Calculated properties

- Ga2Cu3Y (P63/mmc), Si at the Ga position, 1 in every 12 substituted: PET-MAD-S 1.6 (machine-learned potential) substitution energy -0.26 eV
- ScPd2Ni (P4/mmm), neutral Sc vacancy, 32-atom cell: PBEsol+DMFT highest long-lived on-site d-electron moment in the paramagnetic (PM) phase 0.544 Bohr magnetons, largest instantaneous d-electron local moment 1.024 Bohr magnetons
- Pd2NpGe2(100) (I4/mmm), film thickness 4.1 Å: PBEsol+SOC workfunction 4.32 eV
- MgBaH4(110) (Cmcm), film thickness 3.9 Å: r²SCAN surface energy per unit area 0.54 J/m2